Sc4SbTe4 (C2/m), -2% uniaxial strain along [001] | GGA-PBEsol | density of states within about 0.2 eV of the Fermi level 0.300 states/eV per atom | energy relative to the unstrained cell 2.084 meV/atom | uniaxial stress, positive in tension -1.277 GPa
intermetallic MoTa2W5 (Pm) | GGA-PBEsol | density of states within about 0.2 eV of the Fermi level 0.379 states/eV per atom
NbWCoCu (Pmm2), on the lattice of NbWIrCu | HSEsol | density of states within about 0.2 eV of the Fermi level 0.540 states/eV per atom | mean Fermi velocity 4.636 10⁵ m/s
intermetallic Co2Pt3Ni2 (I4mm) | r²SCAN | density of states within about 0.2 eV of the Fermi level 0.953 states/eV per atom | spin polarisation near the Fermi level -64.99 % | largest spin moment on one atom 2.134 μB
intermetallic Cd4MnPd5 (P4/mmm) | MS-B86bl (remark: not the ground state) | density of states within about 0.2 eV of the Fermi level 0.284 states/eV per atom | spin polarisation near the Fermi level -6.89 % | largest spin moment on one atom 4.089 μB
iron indium silicide (Fe6InSi) (R-3m), no spin | r²SCAN | density of states within about 0.2 eV of the Fermi level 1.693 states/eV per atom
yttrium zirconium germanide (YZrGe) (P4/nmm) | r²SCAN | density of states within about 0.2 eV of the Fermi level 0.702 states/eV per atom | shear modulus (Hill average) 49.08 GPa | Young's modulus (Hill average) 123.9 GPa | elastic constant C11 138.0 GPa | elastic constant C12 71.20 GPa | elastic constant C13 46.32 GPa
yttrium germanide (YGe) (P6_3/mmc), started as NiAs type | HSE | density of states within about 0.2 eV of the Fermi level 0.661 states/eV per atom | mean Fermi velocity 5.282 10⁵ m/s
barium tungsten gold oxide (Ba2WAuO6) (C2/m) | LDA | density of states within about 0.2 eV of the Fermi level 0.242 states/eV per atom
gold indium antimonide (Au4In3Sb) (I4/mmm) | BEEF-vdW | density of states within about 0.2 eV of the Fermi level 0.412 states/eV per atom
intermetallic MnFe3Co3 (Fmm2), +1.2% uniaxial strain along [010] | r²SCAN | density of states within about 0.2 eV of the Fermi level 0.543 states/eV per atom | spin polarisation near the Fermi level -43.82 % | largest spin moment on one atom 3.360 μB | energy relative to the unstrained cell 1.433 meV/atom | uniaxial stress, positive in tension 3.077 GPa
intermetallic Cu2NiAl3 (P4/mmm) | r²SCAN | density of states within about 0.2 eV of the Fermi level 0.193 states/eV per atom
niobium molybdenum oxide (NbMoO5) (Amm2), at 2 GPa | GGA-PBEsol | density of states within about 0.2 eV of the Fermi level 0.288 states/eV per atom | spin polarisation near the Fermi level 19.66 % | largest spin moment on one atom 0.439 μB
rubidium gold fluoride (RbAuF4) (P4/mmm), at 2.5 GPa | r²SCAN+D3(BJ) | density of states within about 0.2 eV of the Fermi level 0.151 states/eV per atom
IrAg2CuAl4 (P3m1), +1.5% biaxial strain in the (0001) plane, other dimensions held | BEEF-vdW | density of states within about 0.2 eV of the Fermi level 0.251 states/eV per atom | energy relative to the unstrained cell 6.105 meV/atom | mean in-plane stress, positive in tension 3.881 GPa
HfTiCoIn (P4mm), +1% uniaxial strain along [110] | GGA-PBEsol | density of states within about 0.2 eV of the Fermi level 1.236 states/eV per atom | mean Fermi velocity 2.027 10⁵ m/s | largest spin moment on one atom 0.098 μB | energy relative to the unstrained cell -0.112 meV/atom | uniaxial stress, positive in tension 0.434 GPa | spin polarisation near the Fermi level -6.15 %
Hf2Co2SiGe3 (Amm2) | r²SCAN+rVV10 | density of states within about 0.2 eV of the Fermi level 0.412 states/eV per atom
Sc2AsTe (R-3m), +2% uniaxial strain along [11-20] | HSE | density of states within about 0.2 eV of the Fermi level 0.385 states/eV per atom | mean Fermi velocity 5.614 10⁵ m/s | energy relative to the unstrained cell 3.306 meV/atom | uniaxial stress, positive in tension 2.257 GPa
Rb2MnH4 (I4/mmm), on the lattice of Rb2MgH4 | PBEsol+SOC | density of states within about 0.2 eV of the Fermi level 0.341 states/eV per atom | largest spin moment on one atom 4.151 μB | largest orbital moment on one atom, in size 0.009 μB
VMnAl2 (P4/mmm), +3% biaxial strain in the (001) plane, other dimensions held | HSE | density of states within about 0.2 eV of the Fermi level 0.419 states/eV per atom | spin polarisation near the Fermi level -61.55 % | largest spin moment on one atom 3.462 μB
Ti2Fe2Ir2SnAl (P-4m2), -3% uniaxial strain along [110] | r²SCAN | density of states within about 0.2 eV of the Fermi level 0.246 states/eV per atom | spin polarisation near the Fermi level 72.08 % | largest spin moment on one atom 0.932 μB | uniaxial stress, positive in tension -7.028 GPa
intermetallic Ta5Nb2 (I4/mmm) | LDA | density of states within about 0.2 eV of the Fermi level 1.396 states/eV per atom
intermetallic VRh2 (I4/mmm), on the lattice of CrRh2 | TM | density of states within about 0.2 eV of the Fermi level 1.099 states/eV per atom | mean Fermi velocity 4.166 10⁵ m/s
PtSi2 (Pnnm), on the lattice of PtGe2 | GGA-PBEsol | density of states within about 0.2 eV of the Fermi level 0.379 states/eV per atom | shear modulus (Hill average) 59.95 GPa | Young's modulus (Hill average) 148.8 GPa | Poisson's ratio (Hill average) 0.241 | longitudinal speed of sound in a polycrystal 4.693 km/s | transverse speed of sound in a polycrystal 2.741 km/s
AgInAl5 (P4/mmm) | r²SCAN+SOC | density of states within about 0.2 eV of the Fermi level 0.346 states/eV per atom
PtZn8 (I4/mmm), on the lattice of PtAu8 | optPBE-vdW | density of states within about 0.2 eV of the Fermi level 0.362 states/eV per atom
iridium nickel silicide (IrNiSi) (P4/nmm) | GGA-PBEsol | density of states within about 0.2 eV of the Fermi level 0.782 states/eV per atom
intermetallic NiAuAgIn2 (P3m1) | r²SCAN | density of states within about 0.2 eV of the Fermi level 0.459 states/eV per atom
intermetallic Sr5Ag (P4/mmm), +2% biaxial strain in the (100) plane | TM | density of states within about 0.2 eV of the Fermi level 1.231 states/eV per atom
CSe2 (P6_3/mmc) | vdW-DF2 | density of states within about 0.2 eV of the Fermi level 0.821 states/eV per atom | energy relative to the R-3c structure 1121 meV/atom
yttrium germanide (YGe2) (P6/mmm) | GGA-PBEsol | density of states within about 0.2 eV of the Fermi level 0.458 states/eV per atom | mean Fermi velocity 7.174 10⁵ m/s
NbRu2RhAl2 (P4mm) | r²SCAN+rVV10 | density of states within about 0.2 eV of the Fermi level 0.450 states/eV per atom